Simulation summary

We ran vdW-DF3-opt1 on BCu3Mg in Pm-3m (constrained to the MgNi3B lattice) and found that its density of states within about 0.2 eV of the Fermi level is 0.300 states/eV per atom.

We ran DFT-HSE06 on PtRhSnZn in Pmmm and found that its density of states within about 0.2 eV of the Fermi level is 0.210 states/eV per atom, its shear modulus (Hill average) is 67.58 GPa, its Young's modulus (Hill average) is 180.5 GPa, its Poisson's ratio (Hill average) is 0.336, its longitudinal speed of sound in a polycrystal is 4.598 km/s and its transverse speed of sound in a polycrystal is 2.288 km/s.